Simulation summary

Compound; Functional; Centroid of the occupied S 3p PDOS (E_VBM = 0) [eV]
stannite copper magnesium tin sulfide; r2SCAN; -3.97